{"compound": "BaO9Si3Sr2", "space_group": "R3m", "method": "PBEsol", "energy of mixing ΔE_mix (reference states: BaSiO3 and SrSiO3, both in space group R-3m) [meV/atom]": 12.08}